Computed values

formula	theory	remark	electron injection barrier [eV]	hole injection barrier [eV]
I4/mcm Hf2Si(211) on R-3m RbSmS2(0001)	r2SCAN+rVV10 with HSE06 band edges	this method failed a lab check: a barrier's change between two metals on one substrate; 4f levels left out	2.83	0.264